Calculated properties

* LaLuO3 (lanthanum lutetium oxide) (space group #156): MS2 (remark: doubtful: it includes the strain energy of another functional's geometry) E_form -3.43 eV atom⁻¹
* Br6GeK2 (space group #128): PBE+D3(BJ) electron effective mass m* 0.46 m_e